Computed values

ZnMe2 adsorbed on amorphous InGaZnO4 with 6.9 OH per nm² (molecularly adsorbed at 0.86 per nm²) was studied in r2SCAN+rVV10 (remark: one small patch, and a learned potential made the glass; the surface is metastable, as it has a lower form), where its net atoms-in-molecules (Bader) charge on the adsorbate equals -0.01 e and its change in vacuum level on adsorption equals 0.04 eV.
Ge on Si's site next to interstitial O in α-quartz SiO2 (P3221) (charge +1, spin 1/2, about C1 symmetry, nucleus: O with 1 O at 1.31 Å and 1 Ge at 1.93 Å, part of the defect and with the most spin) was studied in PBEsol on HSE06 geometries, where its ¹⁷O hyperfine coupling (A_xx + A_yy + A_zz)/3 equals -21.5 MHz, its ¹⁷O anisotropic HFCC A_aniso (A∥ = A_iso + 2A_aniso) equals -79.8 MHz and its Voronoi spin population of the atom equals 0.461 electrons.